Calculated properties

Zr4HfAlN6 (C2/m) (-0.5% biaxial strain in the (001) plane) was studied in HSE06 hybrid DFT, where its atomic volume equals 12.7 A^3/atom. Within HSE06 hybrid DFT, Pt5Al (P4/mmm) is found to have a density of states N(E) averaged over approximately EF ± 0.2 eV of 0.762 states/eV per atom.